Calculations on As₃Ga₂In₄Sb₃ (C2, no. 5) (uniaxially strained by +1.2% along [001]) with PBEsol yield a calculated band gap Eg of 0.00 eV.